cubic NiLuP [F-43m] | LDA | directional harmonic mean hole mass ⟨1/mh*⟩⁻¹ 0.235 mₑ
Sr2TiSnO6 [Pmm2], at 7.5 GPa | PW91 (remark: doubtful) | directional harmonic mean hole mass ⟨1/mh*⟩⁻¹ 1.078 mₑ
GeSi5N8 [Pm] | GLLB-SC | directional harmonic mean hole mass ⟨1/mh*⟩⁻¹ 1.172 mₑ
natroxalate (NaCO2) | r2SCAN (remark: doubtful) | directional harmonic mean hole mass ⟨1/mh*⟩⁻¹ 5.465 mₑ
tetragonal SnMgO2 [P4mm] | PBE+D3(BJ) | directional harmonic mean hole mass ⟨1/mh*⟩⁻¹ 1.110 mₑ
trigonal CdS [P3m1], (0001) biaxial strain, ε = +1.5% | r2SCAN | directional harmonic mean hole mass ⟨1/mh*⟩⁻¹ 0.385 mₑ | elastic strain energy 3.117 meV per atom | average in-plane normal stress (+ tensile, − compressive) 1.456 GPa [observed: unstrained CdS (phase not stated): hole mass = 0.8 m_e (weighted average)]
rhombohedral AlInO3 [R-3c] | PBE+D3 | directional harmonic mean hole mass ⟨1/mh*⟩⁻¹ 1.674 mₑ
ZnSiCl6 [P-3] | r2SCAN (remark: doubtful) | directional harmonic mean hole mass ⟨1/mh*⟩⁻¹ 3.654 mₑ
rhombohedral AlLaO3 | PBE | directional harmonic mean hole mass ⟨1/mh*⟩⁻¹ 1.662 mₑ
monoclinic Pb2Ge3C5 [C2], cell parameters taken from Pb2Si3C5 | PBEsol | directional harmonic mean hole mass ⟨1/mh*⟩⁻¹ 0.361 mₑ
orthorhombic TiLaNO2 [Pmma] | r2SCAN | directional harmonic mean hole mass ⟨1/mh*⟩⁻¹ 0.497 mₑ
orthorhombic WSnO5 [Pmn21] | r2SCAN | directional harmonic mean hole mass ⟨1/mh*⟩⁻¹ 2.696 mₑ
cubic perovskite AlYO3 [Pm-3m] | PBEsol | directional harmonic mean hole mass ⟨1/mh*⟩⁻¹ 0.736 mₑ
orthorhombic Ga3In3PAs5 [Pmm2] | r2SCAN | directional harmonic mean hole mass ⟨1/mh*⟩⁻¹ 0.082 mₑ
monoclinic Sn3MgO4 [Cm] | PBE (remark: doubtful) | directional harmonic mean hole mass ⟨1/mh*⟩⁻¹ 1.458 mₑ
orthorhombic ordered Ga0.75Al0.25P [Amm2], 1.5 GPa | LDA | directional harmonic mean hole mass ⟨1/mh*⟩⁻¹ 0.239 mₑ
Rh2O3(II)-type In2O3 | LDA (remark: doubtful) | directional harmonic mean hole mass ⟨1/mh*⟩⁻¹ 2.123 mₑ
CaSO4 [F-43m], -2% uniaxial strain along [111] | PBEsol+D3(BJ) (remark: doubtful) | directional harmonic mean hole mass ⟨1/mh*⟩⁻¹ 3.464 mₑ
monoclinic Pb6SeTe5 [P2/m], [100]–[001] shear strain: +4.5% | PBEsol (remark: doubtful: the gap is so narrow that the bands may be inverted) | directional harmonic mean hole mass ⟨1/mh*⟩⁻¹ 0.097 mₑ
Ga3AlN4 [R-3m], +0.75% biaxial strain in the (0001) plane | PBE (remark: doubtful) | directional harmonic mean hole mass ⟨1/mh*⟩⁻¹ 0.718 mₑ
rhombohedral ordered Cd0.2Zn0.8S [R3m], (10-10) biaxial strain, ε = -1.2% | PBE | directional harmonic mean hole mass ⟨1/mh*⟩⁻¹ 0.568 mₑ | elastic strain energy 2.108 meV per atom | average in-plane normal stress (+ tensile, − compressive) -1.309 GPa
Sn4S2SeTe, two-dimensional structure, cell parameters taken from Ge4S2SeTe | PBEsol | directional harmonic mean hole mass ⟨1/mh*⟩⁻¹ 0.209 mₑ
hexagonal ordered Cd0.5Zn0.5S [P63mc], (10-10)-plane biaxial strain: +2%, cell clamped out of plane | PBEsol | directional harmonic mean hole mass ⟨1/mh*⟩⁻¹ 0.366 mₑ | elastic strain energy 7.552 meV per atom | average in-plane normal stress (+ tensile, − compressive) 2.912 GPa
alpha′-Ga2S3 [Cc] | rev-vdW-DF2 | directional harmonic mean hole mass ⟨1/mh*⟩⁻¹ 0.705 mₑ